1. H6 K1 Mn1 Na1 in F4̄3m: LDA (VWN) net spin moment 0.33 μ_B/atom
2. Mg5Ag6Pb in C2/m: r²SCAN ρ 7.153 g/cm^3, ⟨dNN⟩ 2.824 angstrom, average distance d_avg from Pb to the 14 nearest atoms 3.170 angstrom
3. NbW8 in I4/mmm, (100) surface, 14.3 Å film: GGA-PBEsol surface energy 4.38 J/m²
4. ZrIrCo4 in F-43m, Rh substituting for Co, 1 in 16: PBEsol+DMFT largest long-lived d-shell local moment in the paramagnetic state 0.699 μB, largest instantaneous d-electron local moment 1.572 μB
5. α-NbPd₃, point defect Li_Pd (site 1 of 2), 16.7% Li: HSE12s D(E) averaged from about 0.4 eV below to about 0.4 eV above EF 0.396 states/eV per atom
6. O6 Sn1 Ti2 in P3̄1m, (101̄0) surface plane, 13.0 Å film: HISS+SOC theoretical Eg 4.12 eV
7. Co1 Fe6 Ni1 in P4/mmm: GGA-PBEsol D(E) averaged from about 0.4 eV below to about 0.4 eV above EF 0.918 states/eV per atom, spin polarization near EF -30.40 %, largest local spin magnetic moment μ_spin 2.589 μB, magnetocrystalline anisotropy K per atom (K > 0 for an easy axis) -0.001 meV atom⁻¹, volumetric magnetocrystalline anisotropy Kmc (positive for easy axis, negative for easy plane) -0.021 MJ/m³, orbital moment of the most magnetic element 0.046 μB
8. Co2 Mo1 Ti3 in P4/mmm: MACE-MPA-0 (machine-learned potential) bulk modulus 165 GPa
9. SrNiGe3 in I4mm: HSE (remark: doubtful: it includes the strain energy of another functional's geometry) ΔHf -0.45 eV per atom
10. Na8SbSe7 in Cm, far pair: HISS theoretical energy of the lowest unoccupied state relative to the highest occupied state 0.000 eV
11. Bi2 Ga1 Hf3 Zr3 in P6̄2m, neutral point defect v_Bi, 27-atom cell, from the pure elements: PET-OMat-S (machine-learned potential) formation energy 3.14 eV
12. Ag3 Cu4 in I4/mmm, (100) surface plane, 5.7 Å film: EAM (force field) surface energy 1.20 J/m²
13. Al1 Ga2 P1 Sb2 in I4̄m2, neutral point defect Sb_Ga, 30-atom cell: DD-PBE0 theoretical largest eigenvalue gap in the neighborhood of the Fermi level 0.680 eV, theoretical energy of the lowest unoccupied state relative to the highest occupied state 0.680 eV
14. ilmenite-type ZnTiO3 in R-3, Si substituting for O, 1 in 24: GGA-PBEsol (remark: doubtful: the cells may differ in a second way, such as a distortion that only some of them made, so their differences needn't come from the stated change) theoretical largest eigenvalue gap in the neighborhood of the Fermi level 1.685 eV, theoretical energy of the lowest unoccupied state relative to the highest occupied state 0.730 eV [experiment: undoped ZnTiO3 (R-3): band gap 3.06 eV]
15. Ag2 Al2 S1 Te3 in C2: MACE-MPA-0 (machine-learned potential) ΔHf -0.46 eV per atom
16. Ag1 Se4 Si1 Sn1 in C2: HSE theoretical Eg 0.00 eV